| Crystal | Space group | System | Functional | Remark | Result | observed |
|---|---|---|---|---|---|---|
| InGaAlAs₃(11-20) surface | P3m1 | slab thickness = 8.2 Å | DFT-PBE | - | ionization potential 4.99 eV | - |
| P-gold(I) bromide | - | two-dimensional crystal, 2 monolayers | PBE0@PBE | - | calculated direct band gap 3.378 eV | - |
| LuYO₂F₂ | R3m | - | DFT-PBE | - | calculated widest gap in the density of states around EF 5.152 eV; calculated occupied-unoccupied gap 5.152 eV | - |
| Ga₂AlAs₃(1 0 0) surface | Imm2 | slab thickness = 10.1 Å | rSCAN | - | electron affinity 4.35 eV | - |
| CaF2-type nickel disilicide(1 1 0) surface | - | slab thickness = 5.7 Å | DFT-PBE | - | electronic density of states near the Fermi level (within about 0.2 eV) 0.483 states/eV per atom | - |
| K₄Mg₄SbAs₃ | I4mm | - | DFT-PBEsol | doubtful | direction-averaged hole mass mh (harmonic mean) 0.591 mₑ | - |
| rutile-type silica(1 0 0) surface | - | slab thickness = 8.5 Å | DFT-PBE | - | ionization potential 8.64 eV | SiO2 (amorphous): ionisation energy 9.4 eV |
| GeSb₂S₄ | R3m | neutral native antimony interstitial (Sbᵢ), 28-atom simulation cell, with respect to the elemental phases | r2SCAN+rVV10 | doubtful: it includes the strain energy of another functional's geometry | energy of formation 2.25 eV | - |
| ZrWTe₈(1 0 0) surface | P422 | slab thickness = 13.2 Å | DFT-PBE | - | mean NN distance 2.868 Å; geometric slab thickness excluding atomic radii 10.72 Å; separation of the closest pair of atoms 2.831 Å | - |
| Ca₃AsPO₈ | R3m | - | DFT (r2SCAN) | - | average volume per atom 12.1 Å³/atom | - |
| zinc | - | film, in (10-10) orientation,, ≈11-Å-thick layer | DFT-PBEsol | - | electronic density of states near the Fermi level (within about 0.2 eV) 0.279 states/eV per atom | - |
| Cu2GeSe3 | Cc | (010) surface, 17.9 Å film | PBEsol+D3(BJ) | - | electron affinity 4.67 eV | - |
| W₂MoTeO₁₂ | P1 | - | DFT (r2SCAN) | - | calculated bandgap energy 1.52 eV | - |
| InGaO₃(0001) surface | R-3 | slab thickness = 4.7 Å | PBE+D3 | - | electron affinity 3.94 eV | - |
| MgCuAl2 | Cmcm | (001) surface, 10.6 Å film | DFT (r2SCAN) | - | mean NN distance 2.518 Å; geometric slab thickness excluding atomic radii 9.663 Å; separation of the closest pair of atoms 2.452 Å | - |
| Cu₃Al₄(1 0 0) surface | C2/m | slab thickness = 8.7 Å | DFT-PBE | - | calculated bandgap energy 0.00 eV | - |
| Pb2ZrTiO6 | Amm2 | (010) surface, 12.0 Å film | DFT (LDA) | - | calculated direct band gap 2.316 eV | - |
| Al₂GaNP₂(11-20) surface | P3m1 | slab thickness = 3.6 Å | DFT-PBEsol | - | mean NN distance 2.072 Å; geometric slab thickness excluding atomic radii 2.599 Å; separation of the closest pair of atoms 1.794 Å | - |
| NbMnP(0 1 0) surface | Pnma | slab thickness = 3.6 Å | SevenNet-0 (machine-learned potential) | - | surface energy γ 2.18 J m-2 | - |
| Cd₂SSe | P3m1 | - | MACE-MPA-0 (machine-learned potential) | - | heat of formation -0.64 eV/atom | - |
| Li₂GaAlO₄ | C222₁ | titanium replacing aluminum (Ti_Al), doped with 25% titanium | LAK | doubtful | total magnetic moment per cell 1 μ_B | - |
| GaAlAs2 | Cm | neutral As vacancy (site 2 of 4), under -0.8% of biaxial strain in the (100) plane ({0001} on the underlying hexagonal axes), 32-atom cell | DFT-PBEsol | - | average outward relaxation of the first-neighbor shell around the defect -0.190 Å; maximum host-atom displacement Δr_max 0.466 Å | - |
| Ge₄SeS₃ | R3m | - | rVV10 | - | crystallographic density Dx 4.258 g/cm^3; mean NN distance 2.576 Å; unit-cell parameter a 7.769 Å; c lattice constant 10.42 Å; average distance d_avg from S to the 3 nearest atoms 2.565 Å; average distance d_avg from Se to the 3 nearest atoms 2.705 Å | - |
| NiSePS2 | C2 | sheet, 2 layers | PBE+D3(BJ) | - | workfunction 5.07 eV | - |